{"compound": "Mo5Nb5W2", "space_group": "C2/m", "system": "Nb-site vanadium (next to 6 Mo, 6 Nb and 2 W), 1-in-15 replacement", "method": "HSE06", "density of states within about 0.4 eV of the Fermi energy [states/eV per atom]": 0.502}
{"compound": "Ba2ScPd4Sn3", "space_group": "P-4m2", "system": "neutral Sc-on-Sn antisite (5-fold site), 30-atom cell", "method": "HSE06", "density of states within about 0.4 eV of the Fermi energy [states/eV per atom]": 0.488}
{"compound": "Y4Ru3Rh", "space_group": "P4/mmm", "method": "PBEsol", "density of states within about 0.4 eV of the Fermi energy [states/eV per atom]": 0.717}
{"compound": "AuBiAs", "space_group": "P213", "method": "BLYP", "density of states within about 0.4 eV of the Fermi energy [states/eV per atom]": 0.442}